DFT results

formula & symmetry & system & functional & result \\
\hline
SrCaZnAs$_{2}$ & Cmc2$_{1}$, orthorhombic & +1.6% (100) biaxial strain & HSE06 hybrid DFT & lowest ω$_{opt}$(Γ) (< 0 if imaginary) 77.56 cm⁻¹ \\
Sc$_{3}$ZrSn$_{2}$ & P$\bar{4}$m2, tetragonal & - & PET-OMAD-S (machine-learned potential) & lowest ω$_{opt}$(Γ) (< 0 if imaginary) 87.92 cm⁻¹ \\
Zn$_{5}$S$_{4}$Te & P3m1, trigonal & -3% strain along [1$\bar{1}$00], no Poisson relaxation & HSE06 hybrid DFT & lowest ω$_{opt}$(Γ) (< 0 if imaginary) 22.60 cm⁻¹ \\
Ag$_{4}$Cu & Immm, orthorhombic & - & r2SCAN meta-GGA & lowest ω$_{opt}$(Γ) (< 0 if imaginary) 58.79 cm⁻¹ \\
CdHOBr & P6$_{3}$mc, hexagonal & +1.5% (0001) biaxial strain & r2SCAN meta-GGA & lowest ω$_{opt}$(Γ) (< 0 if imaginary) 33.81 cm⁻¹; ⟨ε$_{∞}$⟩ 3.809; zero-frequency electronic refractive index (directional average) 1.952; signed birefringence (n$_{ε}$ − n$_{ω}$) -0.065 \\
BaMgRh$_{2}$N$_{2}$ & P4/mmm, tetragonal & constrained to the CaMgRh$_{2}$N$_{2}$ lattice & DFT (PBEsol) & lowest ω$_{opt}$(Γ) (< 0 if imaginary) -71.50 cm⁻¹ \\
B11 TiAu & P4/nmm & - & r2SCAN meta-GGA & lowest ω$_{opt}$(Γ) (< 0 if imaginary) 100.3 cm⁻¹ \\
MgZn$_{2}$S$_{3}$ & P3m1, trigonal & at 1 GPa & DFT (PBEsol) & lowest ω$_{opt}$(Γ) (< 0 if imaginary) 56.70 cm⁻¹; mean κ$_{lat}$ (T = 300 K) 17.19 W/m-K; lattice thermal conductivity perpendicular to the c axis at 300 K 19.02 W/m-K; c-axis lattice thermal conductivity at 300 K 13.54 W/m-K; isotopically pure lattice thermal conductivity κ$_{pure}$ at 300 K, averaged over x, y and z 18.00 W/m-K \\